Computed values

Calculations on an α-In2Se3-type single layer of AlGaS2Se whose five atomic planes run S, Al, Se, Ga, S from the bottom up (relaxed from a polar start, fourfold metal below and sixfold above) with r²SCAN (remark: not checked against measurements; another form is lower than the polar one) yield a lattice parameter of 3.648 Å, a thickness between the outermost atomic planes of 6.05 Å, an out-of-plane offset of the central anion from the metals' mean height, positive upward of 0.313 Å, a 2D electric polarization along the upward surface normal of -15.25 pC/m and an electrostatic potential offset of the upper vacuum from the lower vacuum of -1.723 V.